compound; system; method; remark; result
SiH3(NMe2) adsorbed on β-Si3N4(0001) with 6.0 Cl and 6.0 NH per nm²; coverage 0.67 per nm², intact; r2SCAN+rVV10; -; "Bader charge on the adsorbate (net, positive for electron loss) 0.01 e; adsorption-induced vacuum level shift -0.08 eV"
single I atom on CoSi(100) (Co/Si termination) with 3.4 preadsorbed CO per nm²; A = 1.17 nm²; rev-vdW-DF2; -; "Bader charge on the adsorbate (net) -0.29 e; Δφ on adsorption 0.00 eV; highest adsorbate normal-mode frequency (harmonic approximation) 118 cm⁻¹"
Al(CH3CH(CH2)CH3)3I adsorbed on Al/Cu-terminated η2-CuAl(001) (axes b < c < a); -; rev-vdW-DF2; -; "Bader charge on the adsorbate (net) -0.90 e; work function shift on adsorption at 1 adsorbate per 1.48 nm² 0.16 eV; highest adsorbate normal-mode frequency (harmonic approximation) 3012 cm⁻¹"
CCCC adsorbed on the Al/Ru termination of RuAl(110); -; rev-vdW-DF2; -; "Bader charge on the adsorbate (net) -1.98 e; work function shift on adsorption at 1 adsorbate per 1.01 nm² 0.22 eV; highest adsorbate normal-mode frequency (harmonic approximation) 1513 cm⁻¹"
RuCp2 adsorbed on Ru(0001) precovered with 3.8 CO per nm²; A = 1.59 nm²; rev-vdW-DF2; -; "Bader charge on the adsorbate (net) 0.18 e; Δφ on adsorption -1.28 eV; highest adsorbate normal-mode frequency (harmonic approximation) 3155 cm⁻¹"
Hf(NH3)Cp2Cl2 adsorbed on Hf/N-terminated HfN(100); -; rev-vdW-DF2; some starts fell apart, so it may be short-lived; "Bader charge on the adsorbate (net) -1.28 e; work function shift on adsorption at 1 adsorbate per 1.54 nm² -0.13 eV; highest adsorbate normal-mode frequency (harmonic approximation) 3462 cm⁻¹"
AlEt3 adsorbed on a free monolayer of WS2; adsorbed as the whole molecule, 0.72 per square nanometre; r2SCAN+rVV10; -; "Bader charge on the adsorbate (net, positive for electron loss) 0.00 e; adsorption-induced vacuum level shift 0.12 eV"
CH2 adsorbed on Ir(111) precovered with 2.5 Me-amd per nm²; 1.61 nm² cell, Me-amd: N,N'-dimethylacetamidinate; rev-vdW-DF2; -; "Bader charge on the adsorbate (net) -0.29 e; Δφ on adsorption -0.05 eV; highest adsorbate normal-mode frequency (harmonic approximation) 2938 cm⁻¹"